{"formula": "Cd2SnGeP3As", "sg": "Pc", "xc": "MACE-MPA-0 (machine-learned potential)", "transverse acoustic velocity vT in polycrystalline form [km s⁻¹]": 1.964, "Debye temperature ΘD from the average sound velocity [K]": 222.4}
{"formula": "Cs2MnF6", "sg": "P-3m1", "case": "-1% biaxial strain in the (0001) plane", "xc": "DFT-r2SCAN", "net magnetization [μB/atom]": 0.3}
{"formula": "Mo3Ti4", "sg": "C2/m, monoclinic", "case": "+1.5% biaxial strain in the (100) plane", "xc": "EAM (force field)", "volume per atom [Å³/atom]": 17}
{"formula": "Y6AsBi3Sb2", "sg": "C2, monoclinic", "xc": "PET-OMAD-S (machine-learned potential)", "volume per atom [Å³/atom]": 29}
{"formula": "Pb2Ag2Y", "sg": "I4/mmm, tetragonal", "xc": "DFT-HSE06", "volume per atom [Å³/atom]": 25}
{"formula": "C18H16O2", "sg": "P2_1/c, monoclinic", "xc": "DFT-r2SCAN", "remark": "doubtful: it includes the strain energy of another functional's geometry", "E_form [eV/atom]": -0.2}
{"formula": "BaNb6O16", "sg": "Amm2", "xc": "DFT-PBEsol", "remark": "without LO-TO splitting", "highest phonon wavenumber at q = 0 (without LO–TO splitting) [1/cm]": 851}
{"formula": "NiSrGe2", "sg": "Cmcm, orthorhombic", "case": "+2.4% biaxial strain in the (010) plane", "xc": "PET-OMat-S (machine-learned potential)", "volume per atom [Å³/atom]": 21}